At the GGA-PBEsol level, a (110) film of Ta5W4Ru (about 9 Å thick) shows a theoretical band gap of 0.00 eV. According to vdW-DF2, CaAgCu2Ni2 (Imm2) has a theoretical band gap of 0.00 eV. According to HSE, Ta2MoCrN4 (P-6m2) has a theoretical band gap of 0.00 eV. At the r²SCAN level, V5GaGe2 (I4/mcm) shows a theoretical band gap of 0.00 eV. At the GGA-PBEsol level, CsY2TlSe4(11-20) (P-6m2) (8.3 Å film) shows a theoretical band gap of 1.95 eV. At the HSE level, BaAgZn2 (R3m) shows a theoretical band gap of 0.00 eV. At the r²SCAN level, Ta3VPd4 (I4mm) shows a theoretical band gap of 0.00 eV. According to HSE, Pb5S3Te2 (R-3m) has a theoretical band gap of 0.85 eV. At the HISS level, a (0 0 1) slab of cobalt tellurite (CoTeO3) (Pnma) (10.5 Å film) (remark: not the ground state) shows a theoretical band gap of 4.81 eV. According to MS0, the (0001) surface of MoGe2 (P6222) (13.5 Å film) has a theoretical band gap of 0.00 eV. As measured, bulk MoGe2 (phase not stated) has a band gap of 0 eV (metallic, no gap). According to HISS+SOC, HfPt2S6 (R-3) has a theoretical band gap of 2.67 eV. According to revM06, HgZn3S3Te (Cm) has a theoretical band gap of 1.36 eV.